r²SCAN ΔSCF on r²SCAN+rVV10 geometries predicts that a surface W atom (bonded to H and 10 W, and to C of the adsorbate; level with the adsorbate-free surface's top heavy atom) beside reacted SiMe3(NHSiMe3) (split into C5H16NSi2 (on W) and CH3 (on W)) on clean W(110) (at a coverage of 0.88/nm²) (remark: its lab check passed, but had no case like this; other products may be lower) has a BE(W 4f7/2) relative to the Fermi edge with single-line experimental calibration of 31.21 eV, a binding energy offset of the tungsten 4f7/2 photoemission peak from the substrate's own peak of -0.18 eV, a W 4f7/2 initial-state shift vs. the substrate line of -0.06 eV and a core-hole screening contribution to the W 4f7/2 BE shift relative to the substrate signal of -0.12 eV.